## CrNaK2Cl6 (Fm-3m)
r²SCAN+U+rVV10 results
net spin moment: 0.00 μ_B/atom